DFT results

A surface Al atom (bonded to 3 O, and to Cl of the adsorbate; 0.2 Å below the adsorbate-free surface's top heavy atom) beside intact adsorbed AlMe2Cl on pristine surface of amorphous Al₂O₃ (0.90 nm⁻² coverage) was studied in r2SCAN on r2SCAN+rVV10 geometries (remark: one small patch, and a learned potential made the glass; at best metastable, as a reacted form is lower), where its initial-state Bader charge of Al (no core hole) equals 2.46 e and its Bader charge of Al with the core hole (hole charge included) equals 2.88 e.